Calculated properties

Crystal & Symmetry & Case & Method & Remark & Result \\
\hline
orthorhombic K$_2$AuBi & Cmcm & - & DFT (LDA) & - & formation energy per atom -0.4 eV atom⁻¹ \\
A15 Nb3Sn & Pm-3n & As substituting for Sn, 25% As & DFT-r2SCAN & doubtful & D(E) averaged from about 0.4 eV below to about 0.4 eV above E$_F$ 0.853 states/eV per atom \\
monoclinic Ni$_3$Al$_4$ & C2/m & (0 0 1) slab, 9.1-Å-thick slab & DFT (LDA) & - & D(E) averaged from about 0.2 eV below to about 0.2 eV above E$_F$ 0.552 states/eV per atom \\
trigonal MgCd$_2$ZnS$_4$ & P3m1 & neutral zinc vacancy, supercell of 32 atoms & DFT-PBEsol & doubtful & total magnetic moment per cell 0.105 μB; maximum local spin moment 0.016 μB \\